First-principles data

With r²SCAN, we obtain for the (001) facet of intermetallic Y2Al (Pnma) (4.7 Å film) a vacuum work function of 3.1 eV.

With HSE06, we obtain for the (10-11) facet of intermetallic Ca4Zn2Al (R-3m) (8.7 Å film) a vacuum work function of 2.5 eV.

With LDA, we obtain for the (110) facet of hafnium titanium vanadium nitride HfTi2V2N5 (I4/mmm) (8.5 Å film) a vacuum work function of 3.2 eV.

With GGA-PBEsol, we obtain for a slab model of the (010) surface of indium germanide In5Ge (about 8 Å thick, with Al for the outermost In) a vacuum work function of 4.2 eV.

With GGA-PBEsol, we obtain for the (10-10) facet of intermetallic YNi2In (P63/mmc) (11.3 Å film) a vacuum work function of 3.6 eV.

Calculations on the (101) facet of intermetallic PdZnIn4 (P4/mmm) (7.4 Å film) with r2SCAN+SOC yield a vacuum work function of 4.1 eV.

Calculations on the (101) facet of intermetallic FeAuZn (P4/nmm) (11.3 Å film) with r2SCAN+rVV10 yield a vacuum work function of 4.4 eV.

Calculations on the (0001) surface of Pd3AuSb8 (R-3) (7.5 Å film) with r²SCAN yield a vacuum work function of 4.7 eV.

With rVV10, we obtain for a free-standing 2D crystal of ordered Hf0.5Ti0.5VSe4 (C2/m) (2 layers) a vacuum work function of 5.5 eV.

With optPBE-vdW, we obtain for the (10-10) facet of intermetallic La3Au2Ag3 (P-62m) (19.3 Å film) a vacuum work function of 3.3 eV.

Calculations on the (111) facet of L12 TiIr3 (8.9 Å film) with LDA yield a vacuum work function of 5.3 eV.

With r2SCAN+D3(BJ), we obtain for the (100) facet of palladium zinc silicide Pd5Zn2Si (Pbam) (10.7 Å film) a vacuum work function of 4.5 eV.

With WC, we obtain for the (010) facet of titanium molybdenum carbide Ti5MoC6 (C2/m) (13.7 Å film) a vacuum work function of 3.2 eV.

With r²SCAN, we obtain for the (11-20) facet of lithium niobium fluoride Li2NbF6 (P-31m) (9.9 Å film) a vacuum work function of 4.4 eV.

With LDA, we obtain for a Sb_Bi center in a sheet of intermetallic MgZnBi (1 in 8) (remark: doubtful) a vacuum work function of 4.1 eV.

With HSE06, we obtain for the (100) facet of intermetallic Ca2Mg5Y (I4/mmm) (13.3 Å film) a vacuum work function of 3.3 eV.